Simulation summary

With rVV10, we obtain for AgH₄MoNSe₄ [I4̄, no. 82] (remark: without LO-TO splitting) a highest optical phonon frequency at Γ of 3226 cm^-1.